Simulation summary

PBE gives SnSi2Ge (space group Cm, monoclinic) a density ρ of 4.127 g cm⁻³, a mean nearest-neighbour (NN) spacing of 2.464 Å, a unit-cell parameter a of 13.75 Å, a cell length b of 4.121 Å, a lattice parameter c of 7.139 Å and a lattice angle β of the conventional cell of 99.97 deg. r2SCAN gives Pb4TeS2Se (space group Pmmm, orthorhombic) a density ρ of 7.717 g cm⁻³, a mean nearest-neighbour (NN) spacing of 3.057 Å, a unit-cell parameter a of 4.369 Å, a cell length b of 6.196 Å, a lattice parameter c of 8.740 Å and a mean bond length at the S site for 6-fold coordination of 3.093 Å.